Simulation summary

We ran rMS-RPBEl on Hf4C3N (Cmmm) and found that its density of electronic states g(E) within roughly 0.2 eV on either side of the Fermi level is 0.159 states/eV per atom.

When Co4Ga3Ta (I4/mmm) is calculated with WC, the density of electronic states g(E) within roughly 0.2 eV on either side of the Fermi level is 0.380 states/eV per atom, the degree of spin polarisation around E_F is 41.01 % and the largest on-site spin moment is 0.593 μB.

When Al4CoCu2 (R-3m) is calculated with HISS, the density of electronic states g(E) within roughly 0.2 eV on either side of the Fermi level is 0.227 states/eV per atom, the degree of spin polarisation around E_F is 10.89 % and the largest on-site spin moment is 1.818 μB.

When AlSi2Y (P-3m1) is calculated with DFT-LDA, the density of electronic states g(E) within roughly 0.2 eV on either side of the Fermi level is 0.269 states/eV per atom.

We ran hybrid DFT (HSE06) on CdHf (P4/nmm) (lattice parameters set to HfAg values) and found that its density of electronic states g(E) within roughly 0.2 eV on either side of the Fermi level is 0.400 states/eV per atom and its average Fermi velocity is 6.063 10⁵ m/s.

When AgGa2InSc4 (R-3m) (at 4 gigapascals) is calculated with DFT (PBEsol), the density of electronic states g(E) within roughly 0.2 eV on either side of the Fermi level is 0.840 states/eV per atom.

When IrNb4Ti5 (P4/mmm) (lattice parameters set to Ti5Mo4Ir values) is calculated with r2SCAN-L, the density of electronic states g(E) within roughly 0.2 eV on either side of the Fermi level is 1.430 states/eV per atom.

We ran DFT (r2SCAN) on GeMn3 (P63/mmc) and found that its density of electronic states g(E) within roughly 0.2 eV on either side of the Fermi level is 0.779 states/eV per atom, its degree of spin polarisation around E_F is -22.98 % and its largest on-site spin moment is 1.893 μB. When it is measured, the ordered moment is 2.4 μB (D0_19, for Mn, 77 K, composition Mn3.4Ge).

We ran DFT (r2SCAN) on Ba4Pt (Pm-3m) (+0.75% isotropic strain within the (001) plane) and found that its density of electronic states g(E) within roughly 0.2 eV on either side of the Fermi level is 0.753 states/eV per atom, its E_strain is 0.656 meV per atom and its mean in-plane normal stress in the tension-positive convention is 0.261 GPa.

We ran DFT (PBEsol) on Ca2IrO4 (I4/mmm) and found that its density of electronic states g(E) within roughly 0.2 eV on either side of the Fermi level is 0.505 states/eV per atom.

We ran BEEF-vdW on LaPtSiSn (Cmcm) (lattice parameters set to LaPtGeSi values) and found that its density of electronic states g(E) within roughly 0.2 eV on either side of the Fermi level is 0.373 states/eV per atom.

We ran DFT (PBEsol) on MnRu5Ga4 (P4/mmm) and found that its density of electronic states g(E) within roughly 0.2 eV on either side of the Fermi level is 0.732 states/eV per atom, its degree of spin polarisation around E_F is 16.15 %, its G_H is 110.1 GPa, its Young's modulus E in the Hill approximation is 285.6 GPa, its elastic modulus C11 is 341.9 GPa and its elastic modulus C12 is 180.8 GPa.

When AsCsCu (C2/m) is calculated with r2SCAN+D3(BJ), the density of electronic states g(E) within roughly 0.2 eV on either side of the Fermi level is 0.613 states/eV per atom.

We ran DFT (r2SCAN) on RuO2 (ruthenium dioxide) (C2/m) and found that its density of electronic states g(E) within roughly 0.2 eV on either side of the Fermi level is 0.507 states/eV per atom.

We ran TPSS on Zr2CoNi (Amm2) and found that its density of electronic states g(E) within roughly 0.2 eV on either side of the Fermi level is 0.843 states/eV per atom and its average Fermi velocity is 2.975 10⁵ m/s.

We ran r2SCAN+rVV10 on Cu2MgY (P63/mmc) and found that its density of electronic states g(E) within roughly 0.2 eV on either side of the Fermi level is 0.705 states/eV per atom.